According to r2SCAN, the (001) surface of ScPtAl [Pnma] (11.3 Å film) has a density of electronic states g(E) within roughly 0.2 eV on either side of the Fermi level of 0.584 states/eV per atom.
At the r2SCAN level, a (010) slab of La₂FeCoCGe₂ [#8] (8.0 Å slab) shows a density of electronic states g(E) within roughly 0.2 eV on either side of the Fermi level of 0.764 states/eV per atom.
At the HSE06 level, a (100) slab of CaFeNiAs₂ [#119] (7.9 Å slab) (remark: not the ground state) shows a density of electronic states g(E) within roughly 0.2 eV on either side of the Fermi level of 0.188 states/eV per atom, a spin polarization P close to the Fermi level of 96.49 % and a maximum spin magnetic moment on a single atom of 3.121 Bohr magnetons.
At the r2SCAN level, MgLa2Al [Fm-3m] shows a density of electronic states g(E) within roughly 0.2 eV on either side of the Fermi level of 0.762 states/eV per atom and an average band velocity magnitude at E_F of 2.655 10⁵ m/s.